Simulation summary

| Formula | Symmetry | Method | Result |
|---|---|---|---|
| trigonal Fe₂Co₃Si | P3̄m1 | r2SCAN, with independent particles | k (film, λ = 193 nm) 1.70; Re(ñ) of the film at 193 nm 1.97; thickness giving an optical density (OD) of 3 at a wavelength of 193 nm 62 nm |
| hexagonal Au₂ZnGa₂ | P6₃/mmc | r2SCAN, with independent particles | k (film, λ = 193 nm) 1.64; Re(ñ) of the film at 193 nm 0.91; thickness giving an optical density (OD) of 3 at a wavelength of 193 nm 69 nm |
| monoclinic Bi₄As₃S | Pm | r2SCAN, with independent particles | k (film, λ = 193 nm) 1.61; Re(ñ) of the film at 193 nm 1.07; thickness giving an optical density (OD) of 3 at a wavelength of 193 nm 70 nm |
| tetragonal TbCuAs₂ | P4/nmm | r2SCAN, with independent particles | k (film, λ = 193 nm) 2.07; Re(ñ) of the film at 193 nm 1.86; thickness giving an optical density (OD) of 3 at a wavelength of 193 nm 51 nm |
| cubic Hf₃CBi | Pm3̄m | r2SCAN+rVV10, with independent particles | k (film, λ = 193 nm) 2.40; Re(ñ) of the film at 193 nm 1.36 |
| tetragonal Fe₂Co₃ | I4/mmm | r2SCAN, with independent particles | k (film, λ = 193 nm) 1.46; Re(ñ) of the film at 193 nm 1.07; thickness giving an optical density (OD) of 3 at a wavelength of 193 nm 77 nm |
| SrMg4Ga2 | Cmmm | r2SCAN, with independent particles | k (film, λ = 193 nm) 1.52; Re(ñ) of the film at 193 nm 0.48 |
| cubic MnFe₃ | Pm3̄n | r2SCAN, with independent particles | k (film, λ = 193 nm) 2.01; Re(ñ) of the film at 193 nm 1.03 |
| tetragonal Mo₃Si₄ | I4/mmm | r2SCAN, with independent particles | k (film, λ = 193 nm) 3.17; Re(ñ) of the film at 193 nm 2.71 |
| Pd5GaP | P4/mmm | r2SCAN, with independent particles | k (film, λ = 193 nm) 1.48; Re(ñ) of the film at 193 nm 1.72 |
| tetragonal LiTb₂Bi₄ | P4̄m2 | r2SCAN, with independent particles | k (film, λ = 193 nm) 1.99; Re(ñ) of the film at 193 nm 1.04 |
| tetragonal CuMg₇O₈ | P4/mmm | r2SCAN+U with the gap of HSE06, with independent particles | k (film, λ = 193 nm) 0.06; Re(ñ) of the film at 193 nm 1.84 |
| tetragonal Ba₂HfTiO₆ | P4/mmm | r2SCAN with the gap of HSE06, with independent particles | k (film, λ = 193 nm) 0.58; Re(ñ) of the film at 193 nm 2.03 |
| Rb2PtC2 | P-3m1 | r2SCAN with the gap of HSE06, with independent particles | k (film, λ = 193 nm) 0.91; Re(ñ) of the film at 193 nm 1.58 |
| CuAl | Pm-3m | r2SCAN, with independent particles | k (film, λ = 193 nm) 2.13; Re(ñ) of the film at 193 nm 1.03 |
| cubic InTe (indium monotelluride) | Pm3̄m | r2SCAN, with independent particles | k (film, λ = 193 nm) 2.11; Re(ñ) of the film at 193 nm 0.98 |
| monoclinic La₂UTc₂ | C2/c | r2SCAN+rVV10, with independent particles | k (film, λ = 193 nm) 2.37; Re(ñ) of the film at 193 nm 1.28; thickness giving an optical density (OD) of 3 at a wavelength of 193 nm 46 nm |
| rhombohedral Fe₆CoGe | R3̄m | r2SCAN, with independent particles | k (film, λ = 193 nm) 1.65; Re(ñ) of the film at 193 nm 1.61 |
| graphite (C) | P63/mmc | r2SCAN+rVV10, with independent particles | k (film, λ = 193 nm) 0.83; Re(ñ) of the film at 193 nm 1.05 |
| rhombohedral Sc₆OsO₁₂ | R3̄ | r2SCAN with the gap of HSE06, with independent particles | k (film, λ = 193 nm) 0.30; Re(ñ) of the film at 193 nm 2.60 |
| rhombohedral FeCo₅Al₄ | R3̄m | r2SCAN, with independent particles | k (film, λ = 193 nm) 1.94; Re(ñ) of the film at 193 nm 2.14; thickness giving an optical density (OD) of 3 at a wavelength of 193 nm 54 nm |
| spinel zinc chromite | - | r2SCAN with the gap of HSE06, with independent particles | k (film, λ = 193 nm) 0.29; Re(ñ) of the film at 193 nm 2.41 |
| tetragonal Sr₂Ga₇Ge | P4̄m2 | r2SCAN, with independent particles | k (film, λ = 193 nm) 2.13; Re(ñ) of the film at 193 nm 0.65 |
| L10 PdAu | - | r2SCAN, with independent particles | k (film, λ = 193 nm) 1.45; Re(ñ) of the film at 193 nm 1.40 |